Computed values

* Li2Zn (P6/mmm): DFT-PBEsol unit cell dimension a 4.472 Å, c 2.553 Å, mass per unit volume 2.977 g/cm3, mean nearest-neighbour (NN) spacing 2.553 Å
* CuPt-ordered Ga2PAs (R3m), +2.25% biaxial strain in the (0001) plane, other dimensions held: DFT-PBE hole effective mass m_h* harmonically averaged over directions 0.086 m_e, energy difference ΔE with respect to the unstrained lattice 11.07 meV/atom, ⟨σ_∥⟩ (tension positive) 3.505 GPa